gallium aluminum phosphide GaAl2P3 [Imm2], (010) facet, 17.5 Å thick / PBE0@PBE / theoretical electronic band gap: 2.5 eV
intermetallic CaHfPt2 (010) surface [Amm2], 10.1 Å thick / GGA-PBEsol (remark: doubtful: it includes the strain energy of another functional's geometry) / surface formation energy: 1.6 J m⁻²
carbon (C), substitutional B (B(C)) in a sheet, on 1 of 32 sublattice sites / PW91 / electron work function: 5.2 eV
CuTe, As substituting for Te in a sheet, 1 in 16 / r²SCAN (remark: doubtful) / electron work function: 4.7 eV
MgCd4Se3Te2 [Cm], neutral Se vacancy (next to 4 Cd), 30-atom cell / r²SCAN / mean outward displacement of first-shell atoms from the defect site: -0.183 Å / maximum host-atom displacement: 0.872 Å
marcasite iron ditelluride (110) surface, 11.9 Å thick / GGA-PBEsol (remark: doubtful) / surface formation energy: 1.1 J m⁻²
InGaS2 [R3m] / SCAN / hole conductivity effective mass (directional harmonic mean): 0.382 mₑ
lithium magnesium hydride LiMgH3 [R3c], neutral Li-on-Mg antisite (Li(Mg)), 70 atoms/cell / HSE / theoretical largest eigenvalue gap in the neighborhood of the Fermi level: 4.600 eV / theoretical energy gap between occupied and unoccupied states: 0.191 eV / total spin moment per cell: 1 μ_B / largest on-site spin moment: 0.051 μ_B
CoAuSi2 [Pmc21] / GGA-PBE / mean atomic volume: 14 Å³/atom
WGeSi (001) surface [C2/m], 6.0 Å thick / GGA-PBEsol / average distance from each atom to its closest neighbor: 2.594 Å / distance between the top and bottom atomic planes of the slab: 4.885 Å / smallest interatomic separation: 2.578 Å
Cd2ZnTe3 [Cmc21], (110) surface, 8.8 Å film / RPBE / ionisation energy: 5.3 eV
In2Al2S5O [C2], (100) surface, 9.1 Å film / r²SCAN / CBM depth below vacuum: 4.5 eV
rocksalt lithium fluoride (110) surface, 10.1 Å thick / rSCAN / ionisation energy: 7.6 eV [experimental value: LiF (Fm-3m): ionisation energy 12 eV (photoemission threshold, Eg + Ea)]
intermetallic V2Al5 (100) surface [P4/mbm], 13.4 Å thick / GGA-PBEsol / surface formation energy: 2.1 J m⁻²
perovskite barium zirconium sulfide (100) surface [Pnma], 10.6 Å thick / GGA-PBEsol / CBM depth below vacuum: 4.9 eV
intermetallic MnFePt6 [Fm-3m] / GGA-PBEsol (remark: not the ground state) / ρ_calc: 18.41 g/cm3 / average distance from each atom to its closest neighbor: 2.734 Å / unit cell dimension a: 7.732 Å / average distance from Pt to its 12 nearest neighbors: 2.734 Å
rutile germania [P42/mnm] / LDA (remark: doubtful: it includes the strain energy of another functional's geometry) / ΔH_f: -2.0 eV atom⁻¹ [experimental value: formation enthalpy -580.2 kJ/mol, or -2.0045 eV/atom (crII, 298.15 K)]
ordered CrBr2.5Cl0.5, 2D slab / GGA-PBEsol / average distance from each atom to its closest neighbor: 2.423 Å / geometric thickness (center to center of the outermost atoms): 2.888 Å / unit cell dimension a: 6.275 Å / b-axis length: 10.71 Å / average distance from Cl to its 2 nearest neighbors: 2.334 Å / average distance from Br to its 2 nearest neighbors: 2.476 Å
4H-Ge [P63/mmc], neutral Ge vacancy (site 2 of 2), under -3% of biaxial strain in the (0001) plane, 32-atom cell, from the pure elements / GFN1-xTB (tight binding) / E_f: 0.1 eV
intermetallic MnGa4 [R-3m], Zn substitutional on Ga (Zn(Ga)), on 1 of 24 sublattice sites / PET-OMat-S (machine-learned potential) / substitution energy E_sub: 0.0 eV
Mg4AsBr5 [P-62m] / SCAN / hole conductivity effective mass (directional harmonic mean): 1.746 mₑ
Hf6S6Te5Se [P31m] / LDA (remark: doubtful: it includes the strain energy of another functional's geometry) / ΔH_f: -1.3 eV atom⁻¹
BaAu2PbO4 [C2/m] / PW91 (remark: doubtful) / mean density of states in a window of roughly ±0.2 eV centred on E_F: 0.190 states/eV per atom
ZrNb3C2N2 (11-20) surface [P3m1], 6.1 Å thick / r²SCAN (remark: doubtful: it includes the strain energy of another functional's geometry) / surface formation energy: 3.0 J m⁻²